When splitting of chemisorbed CH3CHC into adsorbed CH2CHC and a hydrogen adatom on Si-terminated MoSi2(112) with the tetragonal structure is calculated with harmonic transition-state theory on RPBE//rev-vdW-DF2, the base-10 logarithm of the per-site reverse rate constant in s⁻¹ at 300 °C and unit coverages is 4.2.